Calculated properties

When a (001)-oriented SrRuO₃/P4mm-BaTiO₃/SrRuO₃ heterostructure with SrO-terminated electrodes under short-circuit boundary conditions (25 cation planes thick, ending in TiO2, cubic perovskite SrRuO3 strained to fit the film, abrupt single-domain model, planes counted from the interface that the polarization points away from) is calculated with r2SCAN+rVV10 (remark: not checked against measurements), the mean QTAIM charge of the cations in cation plane 13 is 2.30 e, the mean QTAIM charge of the cations in cation plane 14 is 1.56 e, the mean QTAIM charge of the cations in cation plane 15 is 2.30 e, the mean QTAIM charge of the cations in cation plane 16 is 1.56 e, the mean QTAIM charge of the cations in cation plane 17 is 2.30 e and the mean QTAIM charge of the cations in cation plane 18 is 1.56 e. When the point defect V_Hf in HfSi₂ (hafnium disilicide) (Cmcm) is calculated with DFT-r2SCAN (remark: this method missed its lab check on diffusion in compounds), the effective defect formation energy in the stoichiometric compound at 300 °C is 0.63 eV. We ran RPBE on the Σ9 (111)/(-1-15) asymmetric tilt CSL boundary about the [1-10] axis in fcc Au (remark: the same calculation in r2SCAN missed its lab check; may depend on the cell's size) and found that its grain boundary energy is 0.252 J/m². We ran ωB97M-V/SMD//B3LYP-D4 on the aqueous cleavage of the Si-C bond of Si(OH)F2-CH3 (a cluster model of a low-k organosilicate) by water (3 further explicit waters, in pure water, an alternative to the lowest path found, associative path) (remark: this method missed its lab check) and found that its overall free-energy barrier ΔG‡ (25 °C, largest climb from the reactants or any earlier minimum) is 166.1 kJ mol⁻¹. When the etch reaction NiO(s) + 2 Hacnac(g) → Ni(acnac)2(g) + H2O(g) (acnac = 4-iminopent-2-en-2-olate) of bulk NiO (Fm-3m) is calculated with r2SCAN+rVV10, the overall reaction energy per atom removed is 0.06 eV. When a Ta atom (bonded to 4 N) of gaseous (tert-butylimido)tris(dimethylamido)tantalum (Ta(NtBu)(NMe2)3) (isolated gas-phase molecule) is calculated with HSE06 ΔSCF on r2SCAN+rVV10 geometries (remark: its lab check passed, but lacked some of these elements; less sure for a transition metal in a compound), the Ta 4f7/2 XPS peak shift in binding energy, referenced to Ta with 5 bonded Cl neighbours in TaCl₅ vapour is -4.95 eV. When the polar Pca2₁ phase of HfO₂ with 3.12 cat.% Ba and compensating vacancies on 1.56% of O sites ((111) film, biaxial strain ε = -2%, one quasi-random cation arrangement in a Hf₃₁BaO₆₃ cell) is calculated with HSE06 on r2SCAN+rVV10 geometries (remark: not checked against measurements), the calculated band gap E_g (counting any defect levels) is 5.5 eV. When gaseous SiOCl(OH)⁻ (doublet, anion of: chloro(hydroxo)oxosilicon) is calculated with ωB97X-D3(BJ), the charge on the Si atom from Hirshfeld population analysis (HPA) is 0.15 e, the q_Hirshfeld(terminal O on central Si) is -0.60 e, the charge on the Cl atom from Hirshfeld population analysis (HPA) is -0.31 e, the q_Hirshfeld(OH) is -0.23 e, the Hirshfeld atomic spin population of silicon is 0.66 and the spin population (Hirshfeld) of the terminal oxygen attached to the central silicon is 0.14. We ran DFT-r2SCAN on a Zn atom (bonded to 4 O; 3.75 Å from the defect) at an O vacancy (charge 0; the missing O was bonded to 1 In and 3 Zn; nearest metals In at 1.7 Å, Zn at 1.7 Å, Zn at 1.7 Å, Zn at 2.6 Å and Zn at 3.3 Å) in a-InZnO (In:Zn = 1:1) (remark: not checked against measurements; a learned potential made the glass; with the core hole its sign may differ) and found that its initial-state Zn 1s binding energy relative to the average for zinc in the defect-free film is -0.10 eV and its change in the atom's initial-state Zn 1s binding energy on introducing the defect is 0.09 eV. We ran ωB97X-D3(BJ) on gaseous SiH(NMe2)2⁺ (singlet, cation of: bis(dimethylamido)hydridosilicon) and found that its charge on the Si atom from Hirshfeld population analysis (HPA) is 0.63 e, its q_Hirshfeld(terminal H on central Si) is 0.00 e and its Hirshfeld fragment charge of each dimethylamide ligand is 0.18 e. We ran RPA+rSE@PBEsol//r2SCAN+rVV10 on H₂S on amorphous SiO₂ with 4.1 Si-CH₃ groups/nm² (molecularly adsorbed at 0.69 per nm²) (remark: not checked against measurements; one small patch, and a learned potential made the glass) and found that its adsorption energy, negative when adsorption is favourable is -0.35 eV. We ran r2SCAN+rVV10 on the band of the antisymmetric C-H stretch of CH3 bonded to Si (2 modes per cell) at the reacting site before the step SiH2CH3* → SiH* + CH4(g) (at two bonded surface atoms (Si-SiH2CH3 and Si-H)) on otherwise H-terminated Si(110) (simulation cell of 1.3 nm²) and found that its lowest harmonic frequency in the band is 3108 cm-1 and its ν̃_harm of the band's highest-wavenumber component is 3118 cm-1.